Calculated properties

Task: estimate the r2SCAN+rVV10 result for ordered GeTe0.5Se0.5 (space group P2/m) (remark: doubtful: it includes the strain energy of another functional's geometry).
Answer: formation energy referenced to the R-3m phases of GeTe and GeSe 7.470 meV/atom

Q: What does LDA give for ordered GeTe0.25Se0.75 (space group R-3m) (remark: doubtful: it includes the strain energy of another functional's geometry)?
A: The formation energy referenced to the R-3m phases of GeTe and GeSe is 5.981 meV/atom.